The reaction O-H* + HfCp(NMe2)3 → O-Hf(C5H5)(NMe2)2* + HNMe2 (HfCp(NMe2)3 = (cyclopentadienyl)tris(dimethylamido)hafnium) at a full inhibitor layer of 1,3-dimethylimidazol-2-ylidene (bound by IMe + H* → C5H9N2*; 0.8 per nm²) on a-HfO2 (6.7 OH/nm²) (1.19 nm² cell, gas at 10 Pa) was studied in transition-state theory on rev-vdW-DF2//r2SCAN+rVV10 (remark: not checked against measurements; from a constrained structure, not a true saddle; one patch of a glass that a learned potential made; the rate leaves out the wait in a deeper state, so may be far too fast; the top may be a constrained point on the way into the layer; with estimated vibrations), where its Arrhenius activation energy of the surface reaction starting from the adsorbed state at 250 °C equals 0.38 eV, its log10 k_fwd (k_fwd in s⁻¹, adsorbed reactant) at 250 °C equals 9.5, its log10 of the rate constant of the reverse reaction in s⁻¹ at 250 °C equals 1.2 and its decadic logarithm of the reaction probability per incident molecule at 250 °C equals -5.2.

complex formation in water (C8H4O4²⁻ + [Ru(H2O)6]³⁺ ⇌ [Ru(C8H5O4)(OH)(H2O)4]⁺ + H2O) (ligand, in any protonation state: phthalate) was studied in ωB97M-V/C-PCM//B3LYP-D4 with no outer waters (remark: the same calculation in ωB97M-V/SMD missed its lab check), where its log K for binding at 25 °C equals 42.6.

Within rev-vdW-DF2, the band of the bend of SiH bonded to Si (mixed with the bend of SiH bonded to three Si; one mode per cell) at the reacting site after the step SiH2Cl* → SiH* + HCl(g) (at two bonded surface atoms (Si-SiH2Cl and Si-H)) on otherwise H-terminated Si(110) (1.3 nm² cell) (remark: not checked against measurements; the product may have lower forms) is found to have an infrared band strength per cell for out-of-plane polarisation of 3.0 km/mol.

Within DFT-PBEsol, perovskite-phase SrTiO3 with Hf occupying 1 of the Ti sites in 4 formula units ((111) film clamped to the lattice of SrRuO3, space group P1, pseudocubic axes a ≤ b ≤ c) (remark: the same calculation in PBEsol on the r2SCAN+rVV10 structure missed its lab check; for one orientation of the dopants) is found to have a clamped-ion permittivity ε∞,a of 5.63, a bb component of the electronic dielectric tensor of 5.64 and an ε∞ along c of 5.52.

Within B3LYP-D4/C-PCM, the first transition state in the aqueous oxidation of the In-Sb bond of InCl2(H2O)-SbH2 (a cluster model of InSb) by H2O2 (3 further explicit waters, etchant at 1 mol/L, multistep oxidation; at this point: Sb-O forms, O-O breaks and 3 H transfers) is found to have an In–Sb(leaving group) distance of 2.800 Å and an abs(ν_imag) of 516 1/cm.

Within a mean-field microkinetic model on optB88-vdW//rev-vdW-DF2 (worse than guessing on published processes), thermal ALD of Ru on Ru(0001) from RuCl4, then B2H6 (doses: 10 Pa for 2 s then 100 Pa for 10 s, with 5 s purges) (remark: this model missed its lab check; self-limited growth) is found to have a net growth per cycle of ruthenium at a deposition temperature of 200 °C of 8.8 atoms/nm² and a net growth per cycle of ruthenium at a deposition temperature of 300 °C of 20 atoms/nm².

Within rev-vdW-DF2, the band of the Ge-H stretch of GeH bonded to three Ge (3 modes per cell) at the reacting site after the step O-H* + HfCl4 → O-HfCl3* + HCl on germanium (100)-(2×1) surface with one OH group and one hydrogen atom per dimer and the groups lined up on one side of the row (1.3 nm² cell) (remark: not checked against measurements; the product may have lower forms) is found to have an infrared band strength per cell for out-of-plane polarisation of 26 km/mol.

Within DFT (r2SCAN), a Zn atom (bonded to 4 O; 3.62 Å from the defect) (the lower in shift of 2 such) at interstitial H (charge +1; as a hydroxyl; nearest metals Zn at 2.2 Å, Zn at 2.4 Å, Zn at 2.4 Å, Ga at 2.6 Å and Zn at 2.8 Å) in amorphous In-Ga-Zn oxide (In:Ga:Zn = 1:3:6) (remark: not checked against measurements; a learned potential made the glass; includes a lasting rearrangement of the glass; without the cell's charged background, about 0.2 eV higher per unit of positive charge; with the core hole its sign may differ) is found to have a Zn 1s BE shift (initial state only) vs. mean Zn BE of the defect-free film of -0.30 eV and an initial-state Zn 1s core-level binding energy shift relative to the same atom in the defect-free structure of 0.02 eV.

a two-atom system of uncharged P and Sb in free space (lowest electronic state found, spin-unrestricted) was studied in scalar-relativistic r2SCAN, where its ⟨S²⟩ at 2.2 Å equals 0.00.

Within HSE06 on r2SCAN+rVV10 geometries, wurtzite ZnO doped with 66.7% Mg on the cation sites ((0001) film at -1% biaxial strain, one quasi-random Mg32Zn16O48 cell) (remark: this method missed its lab check) is found to have a calculated Eg (counting any defect levels) of 4.20 eV.

Within optB88-vdW//rev-vdW-DF2, adsorbed Ta(NH2)(HI) on ε-TaN(10-11) (N termination) (remark: the same calculation in rev-vdW-DF2 missed its lab check) is found to have a formation energy taking Ta(s), HI(g), NH3(g) and H2(g) as the reference states of -1.61 eV.

Within ωB97M-V with measured sublimation enthalpies and rev-vdW-DF2's formation energy of the solid, the gas-to-solid reaction forming one NiSi2(s) from Ni(CO)4(g) and 2 SiH3N(CH3)2(g), with 2 CH3NCH2(g), 4 CO(g) and 4 H2(g) as by-products (remark: this method missed its lab check) is found to have a heat of reaction at 298 K (ΔH) of 2.25 eV.